Calculated properties

| Formula | Space group | Case | Theory | Result |
|---|---|---|---|---|
| SnKSb | #160 | - | GGA-PBEsol | lowest q = 0 optical phonon frequency ν$_{opt}$ (minus sign if imaginary) 80.71 cm^-1 |
| PbAg$_2$SrS$_4$ | #121 | uniaxially strained by +0.75% along [100] | r²SCAN | lowest q = 0 optical phonon frequency ν$_{opt}$ (minus sign if imaginary) 60.03 cm^-1 |
| CsAuBr₆ | R3̄ | - | r2SCAN+D3(BJ)-ATM | lowest q = 0 optical phonon frequency ν$_{opt}$ (minus sign if imaginary) 41.17 cm^-1 |
| CaSn2 | P-3m1 | - | optPBE-vdW | lowest q = 0 optical phonon frequency ν$_{opt}$ (minus sign if imaginary) 125.0 cm^-1 |
| FeV$_3$Nb$_2$ | #166 | +3% (0001) biaxial strain, out-of-plane dimension fixed | HSE | lowest q = 0 optical phonon frequency ν$_{opt}$ (minus sign if imaginary) 106.8 cm^-1 |
| Ti$_2$N | #166 | - | SOGGA | lowest q = 0 optical phonon frequency ν$_{opt}$ (minus sign if imaginary) 237.5 cm^-1 |
| ScRb$_2$CsP$_2$O$_8$ | #164 | - | HSE | lowest q = 0 optical phonon frequency ν$_{opt}$ (minus sign if imaginary) 45.93 cm^-1 |
| GaAg$_2$BO$_4$ | #82 | +1.5% (001) biaxial strain, out-of-plane dimension fixed | r²SCAN | lowest q = 0 optical phonon frequency ν$_{opt}$ (minus sign if imaginary) 66.91 cm^-1 |
| GaAuYMg | #216 | - | GGA-PBEsol | lowest q = 0 optical phonon frequency ν$_{opt}$ (minus sign if imaginary) 87.34 cm^-1 |
| NiZrGe$_2$ | #129 | - | HSE | lowest q = 0 optical phonon frequency ν$_{opt}$ (minus sign if imaginary) 96.75 cm^-1 |
| PbGe$_3$ | #166 | lattice parameters set to SnGe$_3$ values | r²SCAN | lowest q = 0 optical phonon frequency ν$_{opt}$ (minus sign if imaginary) 23.34 cm^-1 |
| Al$_5$ScN$_6$ | #115 | - | GGA-PBEsol | lowest q = 0 optical phonon frequency ν$_{opt}$ (minus sign if imaginary) 122.8 cm^-1; average high-frequency dielectric constant 5.116; average lattice thermal conductivity at 300 K 101.2 W m⁻¹ K⁻¹; basal-plane (⊥ c) lattice thermal conductivity at T = 300 K 129.6 W m⁻¹ K⁻¹; κ$_L$ along the c axis at 300 K 44.25 W m⁻¹ K⁻¹; Tr(κ$_L$)/3 at 300 K with zero isotopic mass variance 101.2 W m⁻¹ K⁻¹ |
| H$_4$SnNI$_3$ | #146 | lattice parameters set to H$_4$SnNBr$_3$ values | HSE | lowest q = 0 optical phonon frequency ν$_{opt}$ (minus sign if imaginary) 32.11 cm^-1 |
| Al$_2$LuN$_3$ | #44 | - | SevenNet-0+D3(BJ) (machine-learned potential) | lowest q = 0 optical phonon frequency ν$_{opt}$ (minus sign if imaginary) 156.9 cm^-1 |
| SnPbSi2CGe3 | Cm | - | r²SCAN | lowest q = 0 optical phonon frequency ν$_{opt}$ (minus sign if imaginary) 33.09 cm^-1 |
| B2NP | P-4m2 | at 6 GPa | r²SCAN | lowest q = 0 optical phonon frequency ν$_{opt}$ (minus sign if imaginary) 272.6 cm^-1; average lattice thermal conductivity at 300 K 106.6 W m⁻¹ K⁻¹; basal-plane (⊥ c) lattice thermal conductivity at T = 300 K 116.4 W m⁻¹ K⁻¹; κ$_L$ along the c axis at 300 K 87.00 W m⁻¹ K⁻¹; Tr(κ$_L$)/3 at 300 K with zero isotopic mass variance 113.6 W m⁻¹ K⁻¹ |